Calculations on the band of the rock of CH3 bonded to Si (mixed with the antisymmetric Si-C stretch of CH3 bonded to Si; the lower in wavenumber of 2 such; one mode per cell) at the reacting site after the step O-H* + SiMe2(NMe2)2 → O-SiMe2(NMe2)* + HNMe2 on hydroxyl-covered (0001) face of alpha-Al2O3 with 15.3 bridged OH groups/nm² (1.4 nm² per periodic cell) with DFT (PBEsol) (remark: such values missed their lab check in r2SCAN+rVV10; the product may have lower forms) yield a harmonic wavenumber of 644 cm⁻¹. With DFT (PBEsol), we obtain for the band of the bend of SiH bonded to three Si (4 modes per cell) at the reacting site before the step Si-H* + HfBr4 → Si-HfBr3* + HBr on hydrogen-terminated silicon (100)-(2×1) with one hydrogen atom at each end of every dimer (1.2 nm² per periodic cell) an intensity-weighted band center in the harmonic approximation of 583 cm⁻¹.